DFT results

crystal, space group, case, functional, remark, result
Sc₃Se₃S, Pm3̄m, -, r2SCAN+rVV10, -, net moment 0.00 μB/atom
Ru₅PdGa₆, Immm, -, r2SCAN, -, bulk modulus 216 GPa
MgHfAl, Cmcm, -, "PET-MAD, harmonic, on a structure that the potential relaxed and DFT didn't", -, "lowest optical phonon at Γ (negative if imaginary) by a learned potential 7 cm⁻¹; highest phonon at Γ without the LO shift by a learned potential 402 cm⁻¹; lowest phonon among the waves that double the cell (negative if imaginary) by a learned potential 2 cm⁻¹; most imaginary phonon (negative, or 0 if there is none) by a learned potential 0 cm⁻¹; top of the phonon spectrum by a learned potential 402 cm⁻¹; mean phonon frequency by a learned potential 191 cm⁻¹"
Bi₂Mn₄O₉, C2/c, -, r2SCAN, -, bulk modulus 150 GPa
Ca₃SiSe₅, P2₁/m, -, "PET-MAD, harmonic, on a structure that the potential relaxed and DFT didn't", -, "lowest optical phonon at Γ (negative if imaginary) by a learned potential 28 cm⁻¹; highest phonon at Γ without the LO shift by a learned potential 462 cm⁻¹; lowest phonon among the waves that double the cell (negative if imaginary) by a learned potential 21 cm⁻¹; most imaginary phonon (negative, or 0 if there is none) by a learned potential 0 cm⁻¹; top of the phonon spectrum by a learned potential 466 cm⁻¹; mean phonon frequency by a learned potential 170 cm⁻¹"
Cr6PdGa4, Cmc21, -, r2SCAN, -, bulk modulus 94 GPa
CaCdSe₂, P2/m, -, r2SCAN, -, volume 27.4 Å³/atom
CaInO(AsO4), P21/c, -, r2SCAN+U+rVV10, -, net moment 0.00 μB/atom
Ga₂MoO₅, P2₁/c, -, r2SCAN, -, net moment 0.00 μB/atom
La₂PtGe₂, I4₁/amd, -, r2SCAN, -, net moment 0.00 μB/atom
Mn3O4, Pbcm, -, r2SCAN+U, -, shear modulus 66 GPa; Young's modulus 174 GPa
Zr₄V₂CH, Fd3̄m, no spin, r2SCAN, -, volume 15.4 Å³/atom
ScSi₃N₅, Pnma, -, r2SCAN, -, energy of formation -1.40 eV/atom
Sr3(AsO4)2, R-3m, -, HSE06, -, calculated least direct gap 6.21 eV
InTaF₃, R3̄, -, r2SCAN, -, volume 17.3 Å³/atom
NaCaNi₂Ti₈N₁₂, Pmma, -, r2SCAN, -, bulk modulus 210 GPa
ZrNb₂O₅, P1̄, -, r2SCAN, -, density 5.82 g/cm³; energy above competing phases 48 meV/atom; cohesive energy 7.07 eV/atom
chromium antimonate, I4₁md, -, r2SCAN+U, -, density 6.08 g/cm³; energy above competing phases -120 meV/atom
NiW2O7, C2/c, -, r2SCAN+U+rVV10, the magnetic order is undecided, largest atomic moment 1.71 μB; magnetisation 0.21 T; lead of parallel spins over the best other order 0.0 meV per magnetic atom
BaAl2O3(TeO3), P1, -, r2SCAN, -, energy of formation -2.61 eV/atom
Fe₆Ni₂Al, R3̄, -, r2SCAN, -, net moment 1.91 μB/atom
nickel selenite, Pnma, -, r2SCAN+U, -, net moment 0.00 μB/atom
NbWO₅, C2/c, -, r2SCAN+U, -, volume 12.2 Å³/atom
Tl₄In₂Se₅, P4₁32, -, HSE06+D3, -, energy of formation -0.40 eV/atom